Simulation summary

[ωB97X-D3(BJ)] gas-phase oxidative-addition TS for RhCl(CO) + CH3CH2I → Rh(C2H5)ClI(CO), triplet path: distance between the C and I atoms of the bond being broken = 2.53 angstrom, breaking-bond C-I MBO = 0.54, bond-forming Rh···C distance = 2.12 angstrom, Mayer bond order (MBO) of the Rh–C bond being formed = 0.59, bond-forming Rh···I distance = 2.64 angstrom, Mayer bond order (MBO) of the Rh–I bond being formed = 0.73